When intermetallic Sr2Ag2In (P4/mbm) is calculated with GGA-PBEsol, the bulk modulus is 38 GPa.